Computed values

Cd2Zn5Te7 (space group R3m)
functional: MACE-MPA-0 (machine-learned potential)
energy of formation: -0.48 eV per atom

CaRhF6 (space group R-3m)
functional: AM05
remark: doubtful: it includes the strain energy of another functional's geometry
energy of formation: -2.36 eV per atom

Mn2NbB4 (space group Immm)
functional: MS-B86bl
remark: doubtful: it includes the strain energy of another functional's geometry
energy of formation: -0.59 eV per atom

Ti6IrCo (space group I4/mmm)
functional: PBEsol
energy of formation: -0.36 eV per atom

Ba2CaNbO6 (space group C2/m)
functional: PBEsol
energy of formation: -2.85 eV per atom

MgLa4Ag2Zn (space group R-3m)
functional: PET-OMat-S (machine-learned potential)
energy of formation: -0.23 eV per atom

Ti4CdSiC2 (space group P-6m2)
functional: PET-OMat-S (machine-learned potential)
energy of formation: -0.70 eV per atom

PdCuSn4 (space group P4/mmm)
functional: r²SCAN
energy of formation: -0.13 eV per atom

β-stannous sulfide
functional: r2SCAN+rVV10
energy of formation: -0.56 eV per atom
experimental value: SnS (Pnma): formation enthalpy = -100 kJ/mol (298 K)

C4H9NO2Se (space group P-1)
functional: r2SCAN+D3(BJ)-ATM
energy of formation: -0.41 eV per atom

CaY2ZrO6 (space group R3)
functional: LAK
remark: doubtful: it includes the strain energy of another functional's geometry
energy of formation: -3.76 eV per atom

Pt2NiCuAl6 (space group Amm2)
functional: mBEEF
remark: doubtful: it includes the strain energy of another functional's geometry
energy of formation: -0.71 eV per atom